DFT results

According to r²SCAN, Ta4VMo5 in P4/mmm has a mean atomic volume of 16.2 A^3/atom.